First-principles data

TiWSiGe (space group Pmm2)
functional: DFT-r2SCAN
density of states N(E) averaged over approximately EF ± 0.2 eV: 0.393 states/eV per atom

WMoN2 (space group P3m1), +1% uniaxial strain along [11-20]
functional: DFT-PBE
density of states N(E) averaged over approximately EF ± 0.2 eV: 0.683 states/eV per atom
ΔE vs. the undeformed cell: 0.782 meV/atom
uniaxial stress σ (positive in tension): 2.142 GPa

B2NAs (space group R3m), on the lattice of B2NP
functional: DFT-PBEsol
density of states N(E) averaged over approximately EF ± 0.2 eV: 0.083 states/eV per atom

InAuSb2 (space group C2/m)
functional: DFT-PBE
density of states N(E) averaged over approximately EF ± 0.2 eV: 0.481 states/eV per atom

B2 PdAl (space group Pm-3m)
functional: PW91
density of states N(E) averaged over approximately EF ± 0.2 eV: 0.315 states/eV per atom
average vF: 10.54 10⁵ m/s

Mg3Ir intermetallic (space group P6_3/mmc)
functional: DFT-PBE
density of states N(E) averaged over approximately EF ± 0.2 eV: 0.375 states/eV per atom

HfPtSe4 (space group C2/m), -2.4% biaxial strain in the (100) plane
functional: r2SCAN+D3(BJ)
density of states N(E) averaged over approximately EF ± 0.2 eV: 0.066 states/eV per atom
ΔE vs. the undeformed cell: 11.74 meV/atom
mean in-plane stress σ∥ (positive = tensile): -3.277 GPa

Ta2W3 intermetallic (space group C2/m)
functional: DFT-r2SCAN
density of states N(E) averaged over approximately EF ± 0.2 eV: 0.510 states/eV per atom

AgInPCl (space group P-6m2), at 6 GPa
functional: WC
density of states N(E) averaged over approximately EF ± 0.2 eV: 0.468 states/eV per atom
average vF: 5.554 10⁵ m/s

W2Ti2Si3Ge (space group Pmm2)
functional: MS2
density of states N(E) averaged over approximately EF ± 0.2 eV: 0.374 states/eV per atom

PtNi4 intermetallic (space group R-3m)
functional: PW91
density of states N(E) averaged over approximately EF ± 0.2 eV: 1.649 states/eV per atom
DOS spin polarization near EF: -77.45 %
maximum site-projected spin moment: 0.737 μB

TaMoN2 (space group P-3m1)
functional: DFT-PBE
density of states N(E) averaged over approximately EF ± 0.2 eV: 0.389 states/eV per atom
average vF: 6.179 10⁵ m/s

cesium potassium iron arsenide (CsKFe4As4) (space group Cmmm), uniaxially strained by -2.25% along [100]
functional: RPBE
density of states N(E) averaged over approximately EF ± 0.2 eV: 0.752 states/eV per atom
DOS spin polarization near EF: -61.17 %
maximum site-projected spin moment: 1.013 μB

HfHg2 intermetallic (space group Fd-3m)
functional: DFT-PBEsol
density of states N(E) averaged over approximately EF ± 0.2 eV: 1.098 states/eV per atom

NiAs-type MoN (space group P6_3/mmc)
functional: DFT-PBE
density of states N(E) averaged over approximately EF ± 0.2 eV: 0.834 states/eV per atom
average vF: 3.510 10⁵ m/s

cobalt nickel germanide (CoNiGe) (space group P3m1), at the lattice parameters of PdNiGe
functional: WC
density of states N(E) averaged over approximately EF ± 0.2 eV: 0.997 states/eV per atom
DOS spin polarization near EF: -45.68 %
maximum site-projected spin moment: 1.392 μB

rock-salt InN
functional: PBE+D3(BJ)
density of states N(E) averaged over approximately EF ± 0.2 eV: 0.011 states/eV per atom

CeTi2Sn2Sb (space group P4mm), on the lattice of CeTi2Ge2Sb
functional: DFT-PBE
remark: doubtful
density of states N(E) averaged over approximately EF ± 0.2 eV: 1.763 states/eV per atom

Ag2PtZn intermetallic (space group P4/mmm)
functional: DFT-PBE
density of states N(E) averaged over approximately EF ± 0.2 eV: 0.318 states/eV per atom

indium bismuth sulfide (InBiS2) (space group P-6m2)
functional: DFT-r2SCAN
density of states N(E) averaged over approximately EF ± 0.2 eV: 0.184 states/eV per atom
average vF: 4.316 10⁵ m/s

Pb3GeSn2 (space group Imm2)
functional: SCAN
density of states N(E) averaged over approximately EF ± 0.2 eV: 0.197 states/eV per atom

WMo2 (space group Fmmm), +4.5% uniaxial strain along [001], other dimensions held
functional: DFT-PBEsol
density of states N(E) averaged over approximately EF ± 0.2 eV: 0.591 states/eV per atom
average vF: 7.050 10⁵ m/s
uniaxial stress σ (positive in tension): 18.26 GPa

SnPb2SiGe4 (space group Amm2), biaxial ε∥ = +0.75%, (010) plane
functional: DFT-PBE
remark: doubtful: the average over energy may be far from the value at the Fermi level itself, and can even change the other way
density of states N(E) averaged over approximately EF ± 0.2 eV: 0.131 states/eV per atom

europium silver nickel phosphide (EuAgNiP2) (space group I-4m2)
functional: DFT-PBEsol
remark: doubtful
density of states N(E) averaged over approximately EF ± 0.2 eV: 0.606 states/eV per atom
DOS spin polarization near EF: 60.75 %

TiTa2W2Cr intermetallic (space group C2/m)
functional: r2SCAN+rVV10
density of states N(E) averaged over approximately EF ± 0.2 eV: 0.392 states/eV per atom

PtHg4 intermetallic (space group Im-3m)
functional: revTPSS
density of states N(E) averaged over approximately EF ± 0.2 eV: 0.205 states/eV per atom

FeCoPtNi intermetallic (space group Pmmm), biaxial ε∥ = +1.6%, (010) plane
functional: optB88-vdW
density of states N(E) averaged over approximately EF ± 0.2 eV: 0.746 states/eV per atom
average vF: 3.533 10⁵ m/s
DOS spin polarization near EF: -50.60 %
maximum site-projected spin moment: 2.946 μB
ΔE vs. the undeformed cell: 3.483 meV/atom
mean in-plane stress σ∥ (positive = tensile): 2.857 GPa

Ga4NPAs2 (space group R3m)
functional: DFT-r2SCAN
density of states N(E) averaged over approximately EF ± 0.2 eV: 0.059 states/eV per atom

GeSb2Se4 (space group R-3m), +1.5% biaxial strain in the (0001) plane
functional: DFT-r2SCAN
density of states N(E) averaged over approximately EF ± 0.2 eV: 0.302 states/eV per atom

IrAsI, ultrathin sheet, isotropic in-plane strain of +3%
functional: DFT-PBE
density of states N(E) averaged over approximately EF ± 0.2 eV: 0.796 states/eV per atom

zinc-blende GaBi (space group F-43m)
functional: DFT-r2SCAN
density of states N(E) averaged over approximately EF ± 0.2 eV: 0.062 states/eV per atom

Pd3AuSn2 intermetallic (space group P-3m1)
functional: DFT-PBEsol
density of states N(E) averaged over approximately EF ± 0.2 eV: 0.352 states/eV per atom